Within r2SCAN linear response, mean field, rock-salt NiO (transition: Néel) is found to have a mean-field Néel temperature by linear response of 575 K.
Within r2SCAN+D4, Si2H5Cl3 (P1) is found to have a density of 1.49 g/cm³.
ScVO3 (P63mc) was studied in r2SCAN+U+rVV10, where its theoretical band gap equals 0.23 eV.
Within r2SCAN+U, thortveitite-type Mn₂P₂O₇ is found to have a largest atomic moment of 4.26 μB, a magnetisation of 0.00 T and a lead of parallel spins over the best other order of -2.5 meV per magnetic atom.
CrBe2 (P63/mmc) was studied in GGA-PBE, where its density equals 4.29 g/cm³, its energy above competing phases equals -120 meV/atom and its cohesive energy equals 4.09 eV/atom. Experiment gives it a density of 4.34 g/cm³ (X-ray density).
triclinic As₂I₄ (P-1) was studied in HSE, where its theoretical least direct gap equals 2.43 eV.
Within r2SCAN+rVV10, orthorhombic PdGa₂S₄ (Imma) is found to have a volume of 18.7 Å³/atom.
orthorhombic KAgO₂ (Cmcm) (temperature: 300) was studied in Boltzmann equation in PET-MAD, on a structure that the potential relaxed and DFT didn't, where its mean lattice thermal conductivity at 300 K by the Boltzmann equation in a learned potential equals 4.84 W/(m K), its lattice thermal conductivity in its best direction at 300 K by the Boltzmann equation in a learned potential equals 10.88 W/(m K), its lattice thermal conductivity in its worst direction at 300 K by the Boltzmann equation in a learned potential equals 1.36 W/(m K), its ratio of the best direction's lattice thermal conductivity to the worst's at 300 K by the Boltzmann equation in a learned potential equals 7.98, its mean lattice thermal conductivity with one isotope of each element at 300 K by the Boltzmann equation in a learned potential equals 4.88 W/(m K) and its mean width of the phonons, as a share of their frequency, at 300 K by the Boltzmann equation in a learned potential equals 3.0 %.